Relaxed structures from a DFT study of W on Si's site at the 30° Shockley partial in Si (Fd-3m)

They can include metastable forms and reference structures, such as a clean host or a free molecule. Learned potentials proposed many of the starting structures, and made any amorphous part.

The defect in the dipole's cell (Si575W, charge +2, net moment 0.2 μB), relaxed in r2SCAN:
576
Lattice="20.5541 -18.8822 0.9265 19.5229 18.8822 -0.7957 0 0 15.3992" pbc="T T T"
Si 11.99 9.031 -0.322
Si 27.572 9.813 -0.259
Si 16.498 5.891 -0.153
Si 25.388 6.663 -0.162
Si 25.365 9.014 -0.18
Si 14.223 9.832 -0.22
Si 14.239 12.209 -0.219
Si 16.551 3.534 -0.082
Si 23.231 3.528 -0.055
Si 23.175 5.881 -0.116
Si 18.724 6.669 -0.121
Si 18.703 9.027 -0.144
Si 20.928 9.806 -0.136
Si 20.935 12.164 -0.114
Si 23.155 12.946 -0.137
Si 16.485 12.967 -0.138
Si 16.534 15.329 -0.078
Si 23.189 15.303 -0.074
Si 21.021 2.741 -0.038
Si 18.779 16.111 -0.04
Si 12.379 -0.41 0.143
Si 18.921 -0.395 0.086
Si 14.552 0.391 0.072
Si 21.13 0.387 0.071
Si 12.422 -2.777 0.267
Si 25.758 -2.753 0.27
Si 28.09 -6.665 0.409
Si 10.288 -6.035 0.437
Si 10.282 -3.725 0.436
Si 30.324 -5.847 0.51
Si 30.338 -3.46 0.461
Si 8.05 -6.734 0.554
Si 5.874 -2.776 0.666
Si 32.593 -2.696 0.804
Si 5.949 -0.395 0.838
Si 3.783 0.408 0.924
Si 39.488 -0.399 1.021
Si 37.273 0.403 1.042
Si 32.776 -0.342 1.193
Si 4.062 2.761 1.156
Si 6.331 3.527 1.239
Si 6.377 5.892 1.318
Si 33.109 3.626 1.432
Si 33.138 5.96 1.489
Si 8.626 6.645 1.518
Si 10.875 9.835 1.579
Si 9.182 -0.624 1.715
Si 10.95 2.694 1.68
Si 30.91 2.886 1.701
Si 13.136 5.881 1.679
Si 28.692 6.739 1.652
Si 15.352 9.041 1.719
Si 28.687 9.072 1.652
Si 13.175 3.517 1.764
Si 26.542 3.548 1.822
Si 19.843 5.883 1.814
Si 26.503 5.9 1.76
Si 15.365 6.676 1.753
Si 22.061 6.664 1.809
Si 22.036 9.018 1.788
Si 17.585 9.814 1.774
Si 24.254 9.796 1.754
Si 24.252 12.146 1.773
Si 17.598 12.176 1.79
Si 19.83 12.954 1.815
Si 17.681 2.748 1.868
Si 24.346 2.745 1.876
Si 19.899 3.528 1.877
Si 19.877 15.313 1.879
Si 22.104 16.104 1.87
Si 15.601 -0.396 2.046
Si 22.264 -0.402 1.998
Si 28.813 -0.386 1.984
Si 11.243 0.368 2.039
Si 17.809 0.395 2.011
Si 24.464 0.392 1.976
Si 17.947 -16.12 2.079
Si 20.178 -15.324 2.064
Si 20.239 -12.965 2.148
Si 20.179 -3.535 2.119
Si 22.397 -2.755 2.128
Si 15.728 -2.75 2.132
Si 15.826 -12.15 2.205
Si 22.469 -12.183 2.166
Si 15.826 -9.802 2.233
Si 22.487 -9.822 2.199
Si 18.042 -9.023 2.195
Si 24.719 -9.045 2.246
Si 18.018 -6.67 2.183
Si 24.709 -6.682 2.227
Si 13.572 -5.899 2.246
Si 20.235 -5.89 2.174
Si 13.527 -3.547 2.195
Si 26.902 -3.534 2.232
Si 26.939 -5.897 2.306
Si 9.167 -2.884 2.327
Si 29.125 -2.713 2.309
Si 30.873 0.614 2.262
Si 29.201 -9.855 2.403
Si 11.388 -9.054 2.359
Si 11.376 -6.718 2.376
Si 31.45 -6.666 2.462
Si 6.942 -5.963 2.5
Si 6.958 -3.622 2.543
Si 33.695 -5.901 2.64
Si 33.743 -3.536 2.703
Si 7.247 0.362 2.693
Si 36.006 -2.77 2.792
Si 2.7 -0.407 2.832
Si 0.504 0.399 2.865
Si 36.271 -0.414 2.991
Si 34.108 0.397 3.041
Si 7.475 2.703 3.149
Si 34.201 2.769 3.294
Si 32.03 6.728 3.432
Si 9.746 3.431 3.536
Si 9.752 5.822 3.477
Si 11.992 9.025 3.53
Si 29.788 3.725 3.582
Si 29.793 6.032 3.574
Si 11.988 6.646 3.578
Si 14.23 9.811 3.638
Si 27.579 9.818 3.603
Si 14.254 12.178 3.649
Si 14.32 2.739 3.732
Si 27.655 2.765 3.739
Si 16.493 5.893 3.699
Si 23.181 5.884 3.737
Si 18.722 6.669 3.731
Si 25.39 6.677 3.69
Si 18.702 9.028 3.706
Si 25.367 9.027 3.674
Si 20.928 9.808 3.715
Si 20.938 12.167 3.735
Si 23.163 12.946 3.713
Si 16.493 12.952 3.722
Si 21.026 2.743 3.814
Si 16.546 3.533 3.772
Si 23.233 3.53 3.796
Si 16.55 15.311 3.789
Si 23.207 15.306 3.773
Si 18.787 16.104 3.82
Si 18.956 -0.393 3.932
Si 25.523 -0.404 3.94
Si 21.161 0.39 3.92
Si 27.692 0.398 3.882
Si 21.27 -16.118 3.981
Si 16.882 -15.309 4.031
Si 23.513 -15.326 4.012
Si 19.058 -2.748 4.034
Si 12.227 -0.425 4.049
Si 14.443 0.389 3.953
Si 16.922 -12.954 4.109
Si 23.576 -12.966 4.093
Si 19.141 -12.171 4.082
Si 19.148 -9.813 4.116
Si 21.372 -9.035 4.12
Si 21.352 -6.677 4.107
Si 16.905 -5.889 4.109
Si 23.577 -5.902 4.137
Si 16.849 -3.536 4.057
Si 23.525 -3.545 4.074
Si 12.415 -2.771 4.125
Si 25.745 -2.752 4.117
Si 25.818 -12.192 4.16
Si 25.844 -9.824 4.184
Si 14.717 -9.023 4.168
Si 14.694 -6.674 4.159
Si 12.511 -9.825 4.252
Si 28.084 -9.046 4.3
Si 28.093 -6.666 4.254
Si 10.243 -5.91 4.297
Si 30.33 -5.847 4.348
Si 10.223 -3.55 4.301
Si 30.345 -3.459 4.289
Si 8.044 -6.72 4.416
Si 5.913 -2.801 4.511
Si 32.632 -2.742 4.625
Si 6.117 -0.435 4.629
Si 3.903 0.387 4.731
Si 30.937 0.606 4.721
Si 32.998 -0.409 4.941
Si 39.506 -0.41 4.92
Si 37.324 0.4 4.96
Si 4.078 2.751 4.995
Si 6.342 3.515 5.072
Si 33.14 3.619 5.243
Si 6.384 5.884 5.159
Si 33.148 5.955 5.323
Si 30.948 2.854 5.39
Si 8.63 6.641 5.363
Si 10.874 9.836 5.427
Si 10.921 2.681 5.546
Si 13.126 5.87 5.534
Si 28.699 6.723 5.533
Si 28.692 9.059 5.521
Si 13.158 3.502 5.619
Si 26.503 5.9 5.611
Si 15.358 6.667 5.61
Si 15.35 9.032 5.581
Si 22.036 9.018 5.641
Si 17.585 9.807 5.629
Si 24.254 9.792 5.611
Si 24.247 12.142 5.633
Si 17.603 12.168 5.649
Si 29.001 -0.365 5.721
Si 24.346 2.742 5.729
Si 17.687 2.75 5.717
Si 19.906 3.53 5.729
Si 26.54 3.548 5.653
Si 19.846 5.885 5.666
Si 22.065 6.664 5.66
Si 19.834 12.952 5.668
Si 19.886 15.31 5.734
Si 22.115 16.104 5.717
Si 17.832 0.397 5.837
Si 17.963 -16.116 5.935
Si 20.187 -15.317 5.922
Si 15.634 -0.397 5.854
Si 22.256 -0.403 5.875
Si 24.455 0.389 5.862
Si 20.241 -12.959 6
Si 22.47 -12.175 6.018
Si 15.834 -12.149 6.048
Si 22.49 -9.815 6.049
Si 18.043 -9.023 6.045
Si 18.016 -6.67 6.037
Si 20.234 -5.891 6.026
Si 13.534 -3.552 6.043
Si 20.177 -3.535 5.972
Si 15.733 -2.751 5.974
Si 22.394 -2.757 5.98
Si 11.088 0.349 5.988
Si 15.827 -9.801 6.081
Si 24.723 -9.037 6.097
Si 24.717 -6.674 6.075
Si 13.577 -5.904 6.088
Si 26.951 -5.886 6.15
Si 26.921 -3.519 6.069
Si 29.156 -2.699 6.14
Si 11.39 -9.062 6.181
Si 11.379 -6.725 6.176
Si 29.202 -9.858 6.25
Si 31.446 -6.664 6.31
Si 9.139 -2.873 6.306
Si 6.936 -5.969 6.367
Si 6.94 -3.628 6.429
Si 33.695 -5.915 6.494
Si 33.746 -3.554 6.553
Si 36.003 -2.773 6.646
Si 2.763 -0.407 6.649
Si 7.081 0.392 6.644
Si 0.566 0.397 6.709
Si 36.217 -0.41 6.869
Si 34.043 0.431 6.891
Si 9.135 -0.62 6.956
Si 7.444 2.721 7.018
Si 34.187 2.784 7.136
Si 9.744 5.829 7.331
Si 32.04 6.722 7.27
Si 9.729 3.441 7.392
Si 29.85 3.545 7.383
Si 29.847 5.903 7.409
Si 11.982 6.649 7.429
Si 11.99 9.03 7.38
Si 25.396 6.657 7.548
Si 25.368 9.01 7.531
Si 14.226 9.82 7.496
Si 27.578 9.797 7.463
Si 14.246 12.193 7.515
Si 14.33 2.738 7.578
Si 27.668 2.761 7.564
Si 16.55 3.535 7.621
Si 23.242 3.528 7.65
Si 16.497 5.893 7.551
Si 23.181 5.881 7.591
Si 18.723 6.67 7.581
Si 18.702 9.028 7.56
Si 20.927 9.806 7.568
Si 20.933 12.164 7.59
Si 23.154 12.947 7.568
Si 16.491 12.956 7.574
Si 16.546 15.315 7.647
Si 23.188 15.304 7.631
Si 27.874 0.425 7.666
Si 21.029 2.741 7.67
Si 18.788 16.107 7.672
Si 21.287 -16.117 7.831
Si 12.376 -0.41 7.843
Si 18.924 -0.395 7.794
Si 25.66 -0.404 7.759
Si 14.549 0.39 7.773
Si 21.135 0.386 7.781
Si 16.881 -15.311 7.882
Si 23.527 -15.327 7.855
Si 23.582 -12.966 7.938
Si 19.141 -12.17 7.933
Si 16.843 -3.534 7.909
Si 23.536 -3.538 7.919
Si 19.053 -2.749 7.886
Si 16.921 -12.954 7.956
Si 25.825 -12.197 8.005
Si 19.151 -9.813 7.965
Si 25.847 -9.827 8.031
Si 14.713 -9.028 8.017
Si 21.375 -9.032 7.971
Si 14.685 -6.678 8.011
Si 21.358 -6.673 7.956
Si 16.897 -5.888 7.961
Si 23.585 -5.897 7.984
Si 12.42 -2.778 7.968
Si 25.765 -2.756 7.959
Si 12.499 -9.814 8.098
Si 28.085 -9.046 8.148
Si 28.092 -6.665 8.102
Si 10.287 -6.035 8.139
Si 10.28 -3.725 8.137
Si 30.336 -3.453 8.136
Si 30.328 -5.845 8.199
Si 8.053 -6.744 8.27
Si 5.872 -2.775 8.37
Si 32.624 -2.763 8.472
Si 5.944 -0.394 8.543
Si 3.777 0.408 8.633
Si 33.016 -0.44 8.792
Si 39.529 -0.407 8.76
Si 37.332 0.398 8.808
Si 4.061 2.762 8.859
Si 6.329 3.528 8.94
Si 6.376 5.893 9.019
Si 33.151 3.605 9.113
Si 33.15 5.946 9.166
Si 8.625 6.646 9.219
Si 30.963 2.816 9.313
Si 10.873 9.84 9.278
Si 9.18 -0.623 9.414
Si 10.948 2.695 9.38
Si 13.134 5.881 9.38
Si 28.733 6.656 9.36
Si 15.351 9.037 9.433
Si 28.708 9.019 9.367
Si 13.172 3.517 9.464
Si 26.581 3.517 9.506
Si 19.842 5.883 9.516
Si 26.525 5.875 9.47
Si 15.363 6.673 9.459
Si 22.061 6.663 9.511
Si 22.036 9.017 9.49
Si 17.583 9.813 9.48
Si 24.254 9.794 9.458
Si 24.252 12.145 9.476
Si 17.598 12.175 9.504
Si 19.828 12.954 9.522
Si 31.072 0.49 9.603
Si 17.68 2.746 9.568
Si 24.37 2.737 9.58
Si 19.9 3.527 9.578
Si 19.877 15.312 9.592
Si 22.103 16.105 9.576
Si 15.597 -0.399 9.745
Si 22.293 -0.404 9.701
Si 28.91 -0.423 9.658
Si 11.241 0.368 9.739
Si 17.804 0.393 9.711
Si 24.512 0.387 9.664
Si 17.963 -16.116 9.785
Si 20.189 -15.321 9.77
Si 20.243 -12.962 9.849
Si 20.184 -3.533 9.819
Si 15.726 -2.753 9.831
Si 22.406 -2.756 9.827
Si 15.836 -12.154 9.899
Si 22.472 -12.181 9.866
Si 15.828 -9.805 9.929
Si 22.489 -9.82 9.898
Si 18.044 -9.023 9.893
Si 24.722 -9.045 9.945
Si 18.02 -6.669 9.882
Si 24.711 -6.682 9.924
Si 13.572 -5.906 9.945
Si 20.239 -5.889 9.874
Si 13.526 -3.552 9.894
Si 26.907 -3.541 9.919
Si 26.943 -5.903 10.002
Si 9.166 -2.882 10.027
Si 29.14 -2.75 10.014
Si 29.199 -9.853 10.103
Si 11.393 -9.067 10.053
Si 11.375 -6.727 10.074
Si 31.444 -6.659 10.165
Si 6.941 -5.961 10.203
Si 6.958 -3.62 10.245
Si 33.681 -5.878 10.359
Si 33.706 -3.502 10.444
Si 7.248 0.366 10.393
Si 35.985 -2.767 10.499
Si 2.704 -0.407 10.551
Si 0.509 0.398 10.601
Si 36.223 -0.41 10.722
Si 34.038 0.393 10.802
Si 7.475 2.705 10.849
Si 34.204 2.766 10.997
Si 32.071 6.715 11.124
Si 9.746 3.433 11.236
Si 9.751 5.824 11.177
Si 11.989 9.031 11.23
Si 29.844 3.61 11.252
Si 29.859 5.966 11.312
Si 11.986 6.649 11.278
Si 14.223 9.824 11.344
Si 27.585 9.802 11.295
Si 14.317 2.738 11.43
Si 16.492 5.888 11.4
Si 23.185 5.88 11.433
Si 18.719 6.667 11.43
Si 25.399 6.664 11.389
Si 18.702 9.026 11.407
Si 25.371 9.017 11.372
Si 20.927 9.807 11.415
Si 14.238 12.198 11.361
Si 20.939 12.166 11.436
Si 23.163 12.948 11.413
Si 16.481 12.964 11.427
Si 21.031 2.741 11.511
Si 27.672 2.738 11.466
Si 16.543 3.529 11.471
Si 23.243 3.525 11.493
Si 16.526 15.326 11.5
Si 23.21 15.308 11.474
Si 18.77 16.107 11.525
Si 18.958 -0.395 11.626
Si 25.553 -0.422 11.646
Si 27.77 0.334 11.616
Si 21.166 0.388 11.611
Si 21.271 -16.117 11.691
Si 16.885 -15.307 11.733
Si 23.513 -15.325 11.716
Si 19.06 -2.75 11.732
Si 12.225 -0.427 11.747
Si 14.439 0.387 11.652
Si 16.924 -12.951 11.809
Si 23.575 -12.965 11.795
Si 19.143 -12.168 11.782
Si 19.151 -9.81 11.816
Si 21.376 -9.031 11.82
Si 21.357 -6.672 11.807
Si 16.906 -5.891 11.808
Si 23.587 -5.898 11.837
Si 16.849 -3.538 11.756
Si 23.536 -3.538 11.775
Si 12.414 -2.773 11.824
Si 25.773 -2.768 11.824
W 30.175 1.128 11.78
Si 25.817 -12.192 11.861
Si 12.512 -9.83 11.949
Si 25.842 -9.824 11.885
Si 14.72 -9.03 11.866
Si 14.694 -6.679 11.858
Si 28.08 -9.047 12.002
Si 28.085 -6.669 11.957
Si 10.245 -5.915 11.994
Si 10.223 -3.553 11.999
Si 30.329 -3.474 12.003
Si 8.047 -6.73 12.11
Si 30.316 -5.854 12.054
Si 5.913 -2.795 12.21
Si 32.531 -2.578 12.305
Si 6.125 -0.432 12.331
Si 3.915 0.389 12.436
Si 32.438 -0.131 12.471
Si 39.46 -0.407 12.639
Si 37.258 0.402 12.692
Si 4.081 2.753 12.698
Si 6.344 3.518 12.774
Si 33.15 3.655 12.944
Si 6.385 5.886 12.86
Si 33.157 5.984 13.043
Si 8.63 6.644 13.064
Si 10.873 9.842 13.128
Si 10.922 2.681 13.245
Si 13.125 5.87 13.233
Si 28.707 6.697 13.237
Si 28.697 9.044 13.207
Si 31.025 2.79 13.299
Si 13.158 3.502 13.318
Si 26.508 5.884 13.308
Si 15.358 6.666 13.307
Si 15.349 9.031 13.276
Si 22.036 9.016 13.336
Si 17.583 9.81 13.326
Si 24.253 9.793 13.304
Si 24.248 12.143 13.327
Si 17.601 12.171 13.345
Si 17.685 2.747 13.412
Si 24.351 2.74 13.428
Si 19.903 3.528 13.423
Si 26.556 3.527 13.386
Si 19.845 5.883 13.361
Si 22.063 6.662 13.354
Si 19.832 12.953 13.366
Si 19.883 15.312 13.429
Si 22.113 16.105 13.413
Si 15.632 -0.399 13.55
Si 17.83 0.394 13.53
Si 17.946 -16.115 13.644
Si 20.175 -15.318 13.627
Si 22.258 -0.406 13.561
Si 29.102 -0.316 13.565
Si 24.462 0.389 13.562
Si 20.237 -12.959 13.702
Si 22.467 -12.173 13.719
Si 22.491 -9.811 13.75
Si 18.046 -9.019 13.746
Si 18.018 -6.667 13.736
Si 20.236 -5.889 13.726
Si 13.533 -3.554 13.742
Si 20.179 -3.534 13.67
Si 15.732 -2.753 13.672
Si 22.398 -2.758 13.68
Si 11.09 0.35 13.688
Si 15.844 -12.141 13.752
Si 15.83 -9.794 13.784
Si 24.726 -9.032 13.798
Si 24.723 -6.664 13.779
Si 13.577 -5.907 13.787
Si 26.943 -3.496 13.79
Si 11.392 -9.068 13.88
Si 11.379 -6.73 13.874
Si 26.96 -5.872 13.856
Si 29.19 -2.672 13.87
Si 29.201 -9.855 13.952
Si 31.438 -6.658 14.013
Si 9.142 -2.873 14.004
Si 6.935 -5.963 14.055
Si 6.942 -3.625 14.122
Si 33.663 -5.842 14.179
Si 33.677 -3.451 14.231
Si 35.95 -2.739 14.34
Si 2.762 -0.407 14.344
Si 7.089 0.393 14.343
Si 0.563 0.398 14.4
Si 35.995 -0.365 14.54
Si 33.723 0.453 14.541
Si 9.141 -0.621 14.657
Si 7.448 2.723 14.718
Si 34.132 2.776 14.866
Si 9.746 5.83 15.03
Si 32.035 6.736 14.988
Si 9.732 3.442 15.092
Si 29.832 5.947 15.141
Si 11.984 6.651 15.128
Si 29.832 3.602 15.16
Si 14.331 2.738 15.276
Si 27.662 2.756 15.309
Si 27.81 0.407 15.391
Si 21.283 -16.117 15.529
Si 25.609 -0.404 15.478
Si 16.844 -15.319 15.583
Si 23.524 -15.327 15.554
Si 23.581 -12.966 15.638
Si 19.132 -12.176 15.636
Si 16.843 -3.532 15.607
Si 23.532 -3.54 15.623
Si 19.053 -2.749 15.584
Si 16.909 -12.96 15.665
Si 25.823 -12.197 15.705
Si 19.147 -9.816 15.667
Si 25.846 -9.827 15.732
Si 14.714 -9.023 15.719
Si 21.371 -9.035 15.671
Si 14.685 -6.675 15.712
Si 21.355 -6.676 15.657
Si 16.898 -5.886 15.66
Si 23.582 -5.898 15.686
Si 12.498 -9.803 15.805
Si 28.083 -9.045 15.85
